DFT results

gas-phase reaction Zn(C2H5)(hfac) → Zn(hfac) + C2H5, hfac: hexafluoroacetylacetonate by a collision-limit estimate on ωB97M-V//PBE0-D3(BJ) with Lindemann falloff (remark: not checked against measurements) -> log₁₀ k$_{ub}$ (s⁻¹), upper bound at T = 300 °C and p(N$_{2}$) = 100 Pa -6.6
gas-phase reaction TaH3Cp2 → TaH2Cp2 + H by a collision-limit estimate on PBE0-D3(BJ) with Lindemann falloff (remark: not checked against measurements) -> log₁₀ k$_{ub}$ (s⁻¹), upper bound at T = 300 °C and p(N$_{2}$) = 100 Pa -6.6
gas-phase reaction MoOI2 → MoOI + I by a collision-limit estimate on r2SCAN-D4//PBE0-D3(BJ) with Lindemann falloff (remark: not checked against measurements) -> log₁₀ k$_{ub}$ (s⁻¹), upper bound at T = 300 °C and p(N$_{2}$) = 100 Pa -14.6
gas-phase reaction Al(C2H5)2(MeCp) → Al(C2H5)(MeCp) + C2H5 by a collision-limit estimate on ωB97M(2)//PBE0-D3(BJ) with Lindemann falloff (remark: not checked against measurements) -> log₁₀ k$_{ub}$ (s⁻¹), upper bound at T = 300 °C and p(N$_{2}$) = 100 Pa -7.4
gas-phase reaction SiBr2(CH3)2 → SiBr2CH3 + CH3 by a collision-limit estimate on r2SCAN-D4//PBE0-D3(BJ) with Lindemann falloff (remark: not checked against measurements) -> log₁₀ k$_{ub}$ (s⁻¹), upper bound at T = 300 °C and p(N$_{2}$) = 100 Pa -13.0
gas-phase reaction (CH3)3CNH2 → CH3C(CH3)NH2 + CH3 by a collision-limit estimate on ωB97M-V//PBE0-D3(BJ) with Lindemann falloff (remark: not checked against measurements) -> log₁₀ k$_{ub}$ (s⁻¹), upper bound at T = 300 °C and p(N$_{2}$) = 100 Pa -11.6
gas-phase reaction Si2Cl6 → SiCl2SiCl3 + Cl by a collision-limit estimate on ωB97M(2)//PBE0-D3(BJ) with Lindemann falloff (remark: not checked against measurements) -> log₁₀ k$_{ub}$ (s⁻¹), upper bound at T = 300 °C and p(N$_{2}$) = 100 Pa -22.9
the gas-phase reaction Sc(Me-amd)3 → Sc(CH3NC(CH3)NCH2)(Me-amd) + HMe-amd, HMe-amd: N,N'-dimethylacetamidine, Me-amd: N,N'-dimethylacetamidinate by transition-state theory on r2SCAN-D4//PBE0-D3(BJ) with Lindemann falloff (remark: the same calculation in ωB97M-V missed its lab check on main-group rates; the saddle lies below the separated products; a bond opens before this saddle, over an unknown barrier) -> log₁₀ k$_{ub}$ (s⁻¹), upper bound at T = 300 °C and p(N$_{2}$) = 100 Pa -7.8
gas-phase reaction cyclo[C(CH(CH3)2)CH2CH2CH(CH3)CH2CH] → cyclo[C(CH(CH3)2)CH2CH2CH(CH3)CHCH] + H by a collision-limit estimate on r2SCAN-D4//PBE0-D3(BJ) with Lindemann falloff (remark: not checked against measurements) -> log₁₀ k$_{ub}$ (s⁻¹), upper bound at T = 300 °C and p(N$_{2}$) = 100 Pa -12.3
gas-phase reaction SiBrI3 → SiI3 + Br by a collision-limit estimate on CCSD(T)//PBE0-D3(BJ) with Lindemann falloff (remark: not checked against measurements) -> log₁₀ k$_{ub}$ (s⁻¹), upper bound at T = 300 °C and p(N$_{2}$) = 100 Pa -15.2
gas-phase reaction Al(CH3CH(CH2)CH3)2(MeCp) → Al(CH3CH(CH2)CH3)(CH3CHCH2)(MeCp) + CH3 by a collision-limit estimate on ωB97M-V//PBE0-D3(BJ) with Lindemann falloff (remark: not checked against measurements) -> log₁₀ k$_{ub}$ (s⁻¹), upper bound at T = 300 °C and p(N$_{2}$) = 100 Pa -11.6
gas-phase reaction Si(CH3)3(N(C(CH3)(NCH3))(CH3)) → Si(CH3)3(N(C(CH3)(N))(CH3)) + CH3 by a collision-limit estimate on PBE0-D3(BJ) with Lindemann falloff (remark: not checked against measurements) -> log₁₀ k$_{ub}$ (s⁻¹), upper bound at T = 300 °C and p(N$_{2}$) = 100 Pa -9.9